First-principles data

Au3Zn5Cu3 (space group Cm)
functional: optPBE-vdW
remark: doubtful: it includes the strain energy of another functional's geometry
mixing enthalpy with respect to C2/m Au₃Cu₈ and C2/m Au₃Zn₈: -49.47 meV atom⁻¹

Cu₆Zn₂Au₃ (space group C2/m)
functional: BLYP
remark: doubtful: it includes the strain energy of another functional's geometry
mixing enthalpy with respect to C2/m Au₃Cu₈ and C2/m Au₃Zn₈: -45.64 meV atom⁻¹